First-principles data

When N on O's site in Cu2O (Pn-3m) (in its lowest form at each charge) is calculated with DD-r²SCAN (remark: not checked against measurements), the ε(0/−) − Ev is 0.59 eV, the pressure derivative of the (0/-1) level position above the valence-band maximum is -4 meV/GPa and the pressure coefficient of the energy separation from the (0/-1) level up to the CBM is 25 meV/GPa.

We ran r²SCAN+rVV10 with HSE06 band edges on I on Se's site in 2H-WSe2 (P63/mmc) (remark: this method missed its lab check) and found that its ε(+/0) − Ev is 1.20 eV and its Ec − ε(+/0) is 0.31 eV.

We ran r²SCAN+rVV10 on Hf adsorbed on free-standing monolayer 1T-HfSe₂ (remark: such values missed their lab check) and found that its ε(2+/+) − Ev is 0.30 eV, its Ec − ε(2+/+) is 0.65 eV, its vacuum-referenced (+2/+1) charge transition level is -5.60 eV, its ε(+/0) − Ev is 0.49 eV, its Ec − ε(+/0) is 0.46 eV and its vacuum-referenced (+1/0) charge transition level is -5.41 eV.

When Cl_S in freestanding 1L WS₂ (2H phase, biaxial strain ε = +4%) is calculated with HSE06 hybrid DFT (remark: a shallow level, mostly set by the cell's size; depends on the cell's size; such values missed their lab check), the ε(+/0) − Ev is 0.88 eV, the Ec − ε(+/0) is 0.50 eV and the vacuum-referenced (+1/0) charge transition level is -5.01 eV.

We ran HSE06 hybrid DFT on a substitutional chromium impurity in c-elemental silicon (remark: may be too deep; less sure for a partly filled d or f shell; this method missed its lab check) and found that its ε(0/−) − Ev is 0.91 eV and its Ec − ε(0/−) is 0.23 eV.

When a complex of nitrogen replacing carbon and fluorine in an interstitial position in 4H-carborundum (in its lowest form at each charge) is calculated with HSE06 hybrid DFT (remark: the pair may not be bound; its two charges lie on unlike sites or axes; not checked against measurements), the ε(2+/0) − Ev is 0.41 eV, the pressure derivative of the (+2/0) level position above the valence-band maximum is -4 meV/GPa and the pressure coefficient of the energy separation from the (+2/0) level up to the CBM is 6 meV/GPa.

When B on C's site next to B on C's site in C (Fd-3m) (in its lowest form at each charge) is calculated with DD-r²SCAN, the ε(0/−) − Ev is 1.38 eV, the pressure derivative of the (0/-1) level position above the valence-band maximum is -3 meV/GPa and the pressure coefficient of the energy separation from the (0/-1) level up to the CBM is 8 meV/GPa.

We ran HSE06 hybrid DFT on silver in an interstitial position in beta-trisilicon tetranitride (remark: a lower state may be missing; less sure for a partly filled d or f shell; the host's gap may be too narrow; this method missed its lab check) and found that its ε(−/3−) − Ev is 5.19 eV and its Ec − ε(−/3−) is 0.58 eV.

We ran dielectric-dependent range-separated hybrid r²SCAN on O adatom on a freestanding 2H-WTe₂ monolayer (remark: the defect holds the carrier little better than the perfect sheet does; the same atoms are lower as another defect; such values missed their lab check) and found that its ε(0/−) − Ev is 1.79 eV, its Ec − ε(0/−) is 0.11 eV and its vacuum-referenced (0/-1) charge transition level is -3.41 eV.

We ran HSE06 hybrid DFT on niobium replacing zirconium in zirconium(IV) oxide (Pca2₁, orthorhombic) (remark: less sure for a partly filled d or f shell; the host's gap may be too narrow; this method missed its lab check) and found that its ε(+/0) − Ev is 3.88 eV, its Ec − ε(+/0) is 1.64 eV, its ε(0/−) − Ev is 4.38 eV and its Ec − ε(0/−) is 1.14 eV.

We ran HSE06 hybrid DFT on interstitial O in amorphous In-Ga-Zn-O with an In:Ga:Zn atomic ratio of 2:1:2 (at a site where it rests at charge 0 as a peroxide ion, with O bonded to Ga at 1.98 Å, In at 2.24 Å, and O bonded to Zn at 1.95 Å, Zn at 1.99 Å) (remark: a learned potential made the glass; not checked against measurements, and a related check on crystals missed; one site in one model) and found that its ε(0/2−) − Ev is 1.39 eV.

When tin replacing arsenic in zinc-blende indium monoarsenide is calculated with HSE06 hybrid DFT (remark: spin-orbit coupling matters here, and is left out; a charge may not be stable; this method missed its lab check), the ε(+/0) − Ev is 0.08 eV, the Ec − ε(+/0) is 0.34 eV, the ε(0/−) − Ev is 0.37 eV and the Ec − ε(0/−) is 0.06 eV. When InAs (F-43m) is measured, the defect level above the valence band is 10 meV (for Sn, acceptor, As site). When InAs (zincblende, F-43m) is measured, the defect level above the valence band is 0.01 eV (for Sn, shallow acceptor).